Simulation summary

[PBEsol] Ca3F2Si (Cmcm): transverse speed of sound in a polycrystal = 3.290 km/s, elastic Debye temperature = 395.0 K
[PBEsol] Ga4SiGeSe2 (I-4): volume = 23.3 Å³ per atom
[MACE-MPA-0 (machine-learned potential)] AsAuCaSr (F-43m): shear modulus (Hill average) = 18.07 GPa, Young's modulus (Hill average) = 47.07 GPa, elastic constant C11 = 87.36 GPa, elastic constant C12 = 15.83 GPa, elastic constant C44 = 11.01 GPa, Poisson's ratio (Hill average) = 0.302
[PET-OMat-S (machine-learned potential)] Sc3PdGa2 (P4/mmm): volume = 18.7 Å³ per atom
[HSE06] TiTa4NbC6 (P3m1): calculated band gap = 0.00 eV
[PBEsol] Al2As3In3Sb2 (R3m), +2% uniaxial strain along [1-100], other dimensions held: energy relative to the unstrained cell = 2.865 meV/atom, uniaxial stress, positive in tension = 1.698 GPa
[PBEsol] GeIr2La2Si (P4mm): lowest optical phonon at the zone centre (negative if imaginary) = 99.98 cm⁻¹
[PET-OMat-S (machine-learned potential)] Ag2GeHgS2Te2 (Fmm2) (remark: without LO-TO splitting): top optical phonon = 317 cm⁻¹
[r²SCAN+D3(BJ)] AsF3 (arsenic trifluoride) (Ama2) (remark: without LO-TO splitting): top optical phonon = 688 cm⁻¹
[r²SCAN+rVV10] Co3RhAs4 (Pm): density of states within about 0.4 eV of the Fermi level = 0.518 states/eV per atom, energy of mixing from RhAs and CoAs in the Pnma structure = 17.89 meV/atom
[PBEsol] TiW2 (I4/mmm): resistivity from phonons at 300 K (in the basal plane) = 9.697 μΩ cm, resistivity from phonons at 300 K (along c) = 21.65 μΩ cm, electron-phonon coupling constant λ = 0.561, electrons' mean free path at 300 K = 6.832 nm
[PET-OMat-S (machine-learned potential)] CaN2Sn (I-42d) (remark: doubtful: it relaxed to a cell whose proportions differ from the given one's by over 8%): elastic constant C44 = 60.62 GPa, Poisson's ratio (Hill average) = 0.317, longitudinal speed of sound in a polycrystal = 5.247 km/s, transverse speed of sound in a polycrystal = 2.718 km/s, elastic Debye temperature = 355.1 K
[r²SCAN] δ′-niobium nitride, +0.8% uniaxial strain along [0001]: mean transverse strain = -0.148 %
[PET-OMat-S (machine-learned potential)] GeNiPd (P4/nmm), +0.5% uniaxial strain along [110] (remark: without LO-TO splitting): top optical phonon = 284 cm⁻¹
[mBEEF] AsB5N3P (Imm2), +4.5% biaxial strain in the (100) plane: energy relative to the unstrained cell = 59.43 meV/atom, mean in-plane stress, positive in tension = 24.02 GPa
[r²SCAN] GaB3N3As (R3m) (remark: without LO-TO splitting): top optical phonon = 1174 cm⁻¹